Simulation summary

Compound & Symmetry & Case & measured & Theory & Computed band-gap energy [eV] \\
\hline
S & P3$_{2}$21 & at 4.5 GPa & S (orthorhombic, Fddd) at ambient pressure: band gap 2.6 eV & B3LYP & 2.34 \\
trirutile Ta$_{2}$VO$_{6}$ & - & no spin & - & r2SCAN0 & 0.00 \\
intermetallic TaAlW$_{5}$Mo & R3m & - & - & DFT (LDA) & 0.00 \\
yttrium scandium nitride (YSc$_{2}$N$_{3}$) & P4/mmm & +0.75% biaxial strain in the (100) plane & - & DFT (LDA) & 0.00 \\